Simulation summary

At the r2SCAN + harmonic transition-state theory level, an O vacancy near the interface of SiO2 on 4H-SiC(11-20) (0.0 Å into the amorphous SiO2 from interface 1, total charge 0, reaction: Si-Si + H2 → Si-H + H-Si) (remark: one path at one site in one model; may include a change elsewhere in the stack; only H's modes are counted; no tunnelling; not checked against measurements) shows a kinetic isotope effect on the reverse rate, hydrogen over deuterium (at 125 °C) of 3.0 and a kinetic isotope effect on the reverse rate, hydrogen over deuterium (at 400 °C) of 2.1.
At the r2SCAN + harmonic transition-state theory level, an O vacancy near the interface of Al2O3 on cation-terminated In0.5Ga0.5As(001) (0.1 Å into the In0.5Ga0.5As from interface 1, the upper cation-terminated (001) face of In0.5Ga0.5As against Al2O3, total charge 0, reaction: the O vacancy + H2 → 2 H on its cations) (remark: one path at one site in one model; an end point may not be fully relaxed; the path dips below its end; only H's modes are counted; no tunnelling; not checked against measurements) shows a kinetic isotope effect on the reverse rate, hydrogen over deuterium (at 125 °C) of 2.1 and a kinetic isotope effect on the reverse rate, hydrogen over deuterium (at 400 °C) of 1.7.
According to r2SCAN + harmonic transition-state theory, a Si dangling bond (backed by two O and one Si) near the interface of SiO2 on Si0.75Ge0.25(110) strained to Si (1.4 Å into the amorphous SiO2 from interface 1, total charge 0, reaction: Si• + H2O → Si-OH + H) (remark: one path at one site in one model; the released atom ends up bonded, not free; an end point may not be fully relaxed; more than one step, with one saddle converged; only H's modes are counted; no tunnelling; not checked against measurements) has a kinetic isotope effect on the reverse rate, hydrogen over deuterium (at 125 °C) of 1.9 and a kinetic isotope effect on the reverse rate, hydrogen over deuterium (at 400 °C) of 1.6.
At the r2SCAN + harmonic transition-state theory level, oxygen vacancy near the a-Al$_2$O$_3$/a-InGaZn$_4$O$_7$ interface (0.2 Å into the amorphous InGaZn4O7 from interface 2, total charge +1, reaction: H in the O vacancy → the vacancy + H on a nearby anion) (remark: one path at one site in one model; may include a change elsewhere in the stack; the end differs between HSE06 and r2SCAN; only H's modes are counted; no tunnelling; not checked against measurements) shows a kinetic isotope effect on the reverse rate, hydrogen over deuterium (at 125 °C) of 6.3 and a kinetic isotope effect on the reverse rate, hydrogen over deuterium (at 400 °C) of 3.0.
At the r2SCAN + harmonic transition-state theory level, threefold-coordinated Si atom bonded to two Si and one O, close to the interface of HfO$_2$/SiO$_2$ on Si(001) (0.5 Å into the Si from interface 4, the lower (001) face of Si against SiO2, total charge 0, reaction: among the atoms of Si-H + HF, a step that breaks Si-H, O-H and Hf-F and forms Si-F, Hf-H and H-H) (remark: one path at one site in one model; a more direct path may be much lower; only H's modes are counted; no tunnelling; not checked against measurements) shows a kinetic isotope effect on the reverse rate, hydrogen over deuterium (at 125 °C) of 2.0 and a kinetic isotope effect on the reverse rate, hydrogen over deuterium (at 400 °C) of 1.9.